{"formula": "amorphous In-Ga oxide (In:Ga = 1:1)", "case": "Ga atom (bonded to 5 O; 3.30 Å from the defect) at interstitial H (charge -1; as H on metal; nearest metals In at 1.8 Å, Ga at 2.1 Å, In at 2.3 Å, Ga at 3.3 Å and In at 3.4 Å)", "xc": "LAK on r²SCAN geometries", "remark": "such values missed their lab check; a learned potential made the glass; usually not the lowest form at this charge", "nuclear quadrupole coupling constant C_Q of ⁷¹Ga [MHz]": 17.1}
{"formula": "gaseous methylsilane (SiH3Me)", "case": "Si atom (bonded to 3 H and C), free molecule", "xc": "r²SCAN+rVV10", "Si–H bond length [Å]": 1.48, "Si–C bond length [Å]": 1.87}
{"formula": "amorphous multicomponent oxide with In, Ga and Zn cations in a mole ratio of 10:1:1", "case": "O atom (bonded to 3 In; 3.45 Å from the defect) at interstitial H (charge -1; as H on metal; nearest metals In at 1.8 Å, In at 1.9 Å, Ga at 3.1 Å, Ga at 3.3 Å and In at 3.3 Å)", "xc": "LAK on r²SCAN geometries", "remark": "such values missed their lab check; a learned potential made the glass; usually not the lowest form at this charge; includes a lasting rearrangement of the glass", "¹⁷O quadrupolar coupling constant C_Q [MHz]": 2.40}
{"formula": "gaseous PhCHO", "case": "name: benzaldehyde", "xc": "ωB97X-D3(BJ)", "zero-point energy [eV]": 3.026}
{"formula": "reactant complex of the gas-phase ligand exchange Ir(C2H4)2Cp + AlCl3 → Ir(C2H4)2Cl + AlCpCl2", "case": "singlet spin state", "xc": "PW6B95-D3(BJ)//ωB97X-D3(BJ)", "remark": "not checked against measurements", "enthalpy relative to the separated reactants at 298 K [kJ/mol]": -136.7}
{"formula": "amorphous multicomponent oxide with In, Ga and Zn cations in a mole ratio of 1:1:2", "case": "Ga atom (bonded to 4 O; 3.84 Å from the defect) at an O vacancy (charge 0; the missing O was bonded to 1 In and 2 Zn; nearest metals In at 1.8 Å, Zn at 1.8 Å, Zn at 2.2 Å, Zn at 2.8 Å and In at 3.4 Å)", "xc": "r²SCAN", "remark": "such values missed their lab check; a learned potential made the glass", "nuclear quadrupole coupling constant C_Q of ⁷¹Ga [MHz]": -13.1, "quadrupolar asymmetry parameter ηQ": 0.48}
{"formula": "amorphous Al2O3 surface with an OH density of 7.2 nm⁻²", "case": "reaction O-H* + MoOF4 → O-MoOF3* + HF at a full inhibitor layer of aniline (bound by aniline + OH* → C6H6N* + H2O; 4.5 per nm²), less one molecule per cell,, in-plane cell area 1.11 nm², pressure of the gas 10 Pa", "xc": "transition-state theory on optB88-vdW//r²SCAN+rVV10", "remark": "not checked against measurements; a higher saddle may lie on the way; one patch of a glass that a learned potential made; other bonds change too; the slab has a lower form; with estimated vibrations", "log10 of the net rate per site in s⁻¹ at 250 °C, for this reaction in the absence of competing ones": -4.4, "log10 of the net rate per site in s⁻¹ at 400 °C, for this reaction in the absence of competing ones": -3.6, "log10 of the net rate per site in s⁻¹ at 550 °C, for this reaction in the absence of competing ones": -3.1}
{"formula": "the second intermediate in the aqueous cleavage of the Si-O bond of Si(OSiH3)2(OH)-OSiH3 (a cluster model of SiO2) by HF2⁻ with NH4⁺", "case": "3 further explicit waters, etchant at 1 mol/L, its parts already together, associative path; at this point: adduct", "xc": "B3LYP-D4/C-PCM", "length of the Si–O bond to the leaving group [Å]": 1.917, "Si–F bond distance (new bond) [Å]": 1.715, "bond angle between the newly attached and departing groups [°]": 177}
{"formula": "Sn-O bond breaking (Sn-oxo resist model cluster: Sn(CH3)(OH)2-OSn(OH)2CH3, reagent: H3PO4, solvent: water)", "case": "3 extra explicit H2O, [etchant] = 1 M, incoming ligand coordinates to the metal first", "xc": "PBE0-D3(BJ)/SMD//B3LYP-D4", "remark": "this method missed its lab check; the metal has fewer neighbors than in many solids, so may react far more easily than its film; the metal may hold too few waters; ωB97M-V's barriers on metals are below measured ones; forms with a further bridge, which can be much lower, were left out", "Gibbs free energy barrier at 25 °C (largest rise from the reactants or any preceding minimum, including off-path minima) [kJ/mol]": 25.2, "log10 k (Eyring, per bond, k in s⁻¹, 25 °C, 1 M etchant)": 8.4}
{"formula": "AbA-BcB-AbA-stacked 3-layer MoS2", "case": "registry given bottom first, anions in caps", "xc": "rev-vdW-DF2", "remark": "not checked against measurements", "interlayer distance between the facing atomic planes of layers 1 and 2 from the bottom [Å]": 3.017, "interlayer distance between the facing atomic planes of layers 2 and 3 from the bottom [Å]": 3.017}
{"formula": "Ru(0001) (clean surface)", "case": "reaction [C2H3O2]* + Ru(EtCp)(NC4H4) → EtCp* + [C2H3O2]Ru(NC4H4)* (Ru(EtCp)(NC4H4) = (ethylcyclopentadienyl)(pyrrolyl)ruthenium) at a full inhibitor layer of acetic acid (bound by AcOH → C2H3O2* + ½ H2; 7.6 per nm²), less one molecule per cell,, in-plane cell area 1.57 nm², pressure of the gas 10 Pa", "xc": "transition-state theory on optB88-vdW//r²SCAN+rVV10", "remark": "not checked against measurements; from a constrained structure, not a true saddle; with estimated vibrations", "lg(k/s⁻¹) for the reaction starting from the adsorbed state, 250 °C": -34.7}
{"formula": "elementary step C2H6_ad → 2 CH3_ad on Si-terminated NiSi2(111)", "xc": "rev-vdW-DF2", "dTS(C–C) of the breaking bond [Å]": 2.24, "rigid-slab imaginary frequency at the first-order saddle point, given as a positive number [cm⁻¹]": 758, "net Bader charge on the adsorbate in the activated complex [e]": -0.22, "ZPE(TS) − ZPE(reactant state) [eV]": -0.13}
{"formula": "B-ditantalum pentoxide", "case": "P atom occupying an O lattice site (PO), occupying 8f with 2 Ta neighbours at an average 1.92 Å", "xc": "HSE06", "remark": "the host's gap is unsure; not checked against measurements", "ε(5+/3+) − Ev [eV]": 3.24, "Ec − ε(5+/3+) [eV]": 1.52, "ε(3+/-) − Ev [eV]": 3.80, "Ec − ε(3+/-) [eV]": 0.96}
{"formula": "the reaction CH3C(O)NCH* + O* → CH3C(O)NC* + OH* on Ir(111)", "xc": "harmonic transition-state theory on r²SCAN+rVV10//rev-vdW-DF2", "remark": "the same calculation in rev-vdW-DF2 missed its lab check on barriers", "200 °C forward rate constant per site at unit coverages, log10(k/s⁻¹)": -2.1, "300 °C forward rate constant per site at unit coverages, log10(k/s⁻¹)": 0.7, "400 °C forward rate constant per site at unit coverages, log10(k/s⁻¹)": 2.7, "log10 of the reverse rate constant in s⁻¹ at 300 °C, per site at unit coverages": 0.1}
{"formula": "a free-standing (111) film of 5 cation layers cut from polar orthorhombic (Pca21) ZrO2", "case": "polar axis c, at +3% biaxial strain, with 1 × (OH⁻ added on the positive face and H⁺ added on the negative face) per 49 Å² cell", "xc": "r²SCAN+rVV10", "remark": "not checked against measurements", "average bond length of 2-fold coordinated O at the positive polar surface [Å]": 2.03, "mean net Bader charge of O coordinated to 2 metal atoms at the positive polar face [e]": -1.29, "average bond length of 3-fold coordinated O at the positive polar surface [Å]": 2.17, "mean net Bader charge of O coordinated to 3 metal atoms at the positive polar face [e]": -1.33, "average bond length of 4-fold coordinated O at the positive polar surface [Å]": 2.20, "mean net Bader charge of O coordinated to 4 metal atoms at the positive polar face [e]": -1.35}
{"formula": "amorphous multicomponent oxide with In, Ga and Zn cations in a mole ratio of 2:1:1", "case": "O atom (bonded to 2 In and 1 Ga; 2.82 Å from the defect) at interstitial H (charge +1; as a hydroxyl; nearest metals In at 2.4 Å, In at 2.5 Å, Ga at 2.6 Å, In at 2.8 Å and In at 3.0 Å)", "xc": "LAK on r²SCAN geometries", "remark": "such values missed their lab check; a learned potential made the glass", "¹⁷O quadrupolar coupling constant C_Q [MHz]": 4.40}
{"formula": "gas-phase reaction Se(iBu)2 → Se(iBu) + iBu", "xc": "ωB97M(2)//PBE0-D3(BJ)", "BDE_298 [kJ/mol]": 277.7}
{"formula": "Mo(110) (clean surface)", "case": "bis(ethylbenzene)molybdenum adsorbed on a full inhibitor layer of trimethoxy(propyl)silane (bound by Si(nPr)(OMe)3 → SiC5H13O2* + CH2O* + ½ H2; 2.0 per nm²), less one molecule per cell,, in-plane cell area 1.54 nm², pressure of the gas 10 Pa", "xc": "transition-state theory on optB88-vdW//r²SCAN+rVV10", "remark": "not checked against measurements; with estimated vibrations", "log10 of the equilibrium site occupancy (fraction of sites) by the intact molecule at 250 °C, neglecting reactions": -0.8}
{"formula": "dissociation of HfHCl⁻ into HfCl and H⁻ in the gas phase", "xc": "ωB97M-V//ωB97X-D3(BJ)", "remark": "not checked against measurements", "fragmentation energy at 0 K [eV]": 3.05}
{"formula": "hexafluorobutadiene adsorbed on bare CoSi2(111), ending in a Si-Co-Si trilayer", "case": "coverage 0.91 per nm², reacted: split into C4F5 (on Co and Si) and F (on Si), 1 C-F bond opened", "xc": "vdW-DF2", "remark": "not checked against measurements; other products may be lower", "reactive adsorption energy relative to the gas-phase molecule (negative = exothermic) [eV]": -2.68}
{"formula": "the gas-phase dissociation HCN → CH + N", "case": "parent molecule: hydrogen cyanide", "xc": "CCSD(T)//ωB97X-D3(BJ)", "remark": "not checked against measurements", "dissociation energy at 0 K [eV]": 9.51}
{"formula": "gaseous CClI3", "case": "name: chlorotriiodomethane", "xc": "binary-encounter-Bethe (BEB) theory on Hartree-Fock orbitals with an ωB97M-V threshold", "remark": "not checked against measurements", "electron-impact TICS at 10 eV [Å²]": 0.192, "electron-impact TICS at 12 eV [Å²]": 1.86, "electron-impact TICS at 15 eV [Å²]": 5.27, "electron-impact TICS at 20 eV [Å²]": 10.2, "electron-impact TICS at 30 eV [Å²]": 16.0, "electron-impact TICS at 50 eV [Å²]": 19.6}
{"formula": "gas-phase dissociative electron attachment e⁻ + AlCl(OtBu) → Al(OtBu) + Cl⁻", "xc": "ωB97M-V//ωB97X-D3(BJ)", "remark": "not checked against measurements", "0 K thermochemical threshold energy [eV]": -0.75}
{"formula": "MgO (magnesium monoxide)", "sg": "Fm-3m, #225", "case": "As atom occupying a Mg lattice site (AsMg)", "xc": "DD-RSH-CAM", "nearest-neighbour distance dNN of As (neighbour: O), charge -1 [Å]": 2.06, "As dopant offset from the lattice site at q = -1 [Å]": 0.66, "nearest-neighbour distance dNN of As (neighbour: O), charge -2 [Å]": 2.00, "As dopant offset from the lattice site at q = -2 [Å]": 0.80, "nearest-neighbour distance dNN of As (neighbour: O), charge -3 [Å]": 1.88, "As dopant offset from the lattice site at q = -3 [Å]": 1.11}